Hf2Mo3Pt in R-3m, #166
functional: WC
remark: doubtful: it includes the strain energy of another functional's geometry
heat of formation: -0.3 eV atom⁻¹

LiTiRhPb in F-43m, #216
functional: LDA
heat of formation: -0.5 eV atom⁻¹

Fe2In3 in P-3m1, #164
functional: PBEsol
heat of formation: 0.1 eV atom⁻¹

CaMg2Au2 in I4/mmm
functional: vdW-DF2
heat of formation: -0.7 eV atom⁻¹

Y3LuGa3B in Cm, #8
functional: SG4
heat of formation: -0.5 eV atom⁻¹

Cd3Mg4S6Se in R3m
functional: r²SCAN
heat of formation: -1.3 eV atom⁻¹

Cd2Mg2SeTe3 in R3m, #160
functional: optB86b-vdW
remark: doubtful: it includes the strain energy of another functional's geometry
heat of formation: -0.7 eV atom⁻¹

Y2Pt3CuAl2 in P3m1, #156
functional: PBEsol
heat of formation: -1.0 eV atom⁻¹

H6S2IBr in R3m, #160
functional: rev-vdW-DF2
heat of formation: -0.3 eV atom⁻¹

YCu5 in F-43m, #216
functional: rSCAN
heat of formation: -0.2 eV atom⁻¹

La2Ru2Zn in Immm, #71
functional: r²SCAN
heat of formation: -0.3 eV atom⁻¹

SrZn2F6 in C2/m, #12
functional: SevenNet-l3i5+D3(BJ) (machine-learned potential)
heat of formation: -2.9 eV atom⁻¹

RuIrGa2 in P4/mmm, #123
functional: GAM
heat of formation: -0.7 eV atom⁻¹

Au7Co in Fm-3m, #225
functional: MACE-MPA-0 (machine-learned potential)
remark: not the ground state
heat of formation: 0.1 eV atom⁻¹

CdHg2BeS4 in Cm, #8
functional: MACE-MPA-0 (machine-learned potential)
heat of formation: -0.4 eV atom⁻¹

RuAuBi2O6 in R3, #146
functional: PBEsol
heat of formation: -0.9 eV atom⁻¹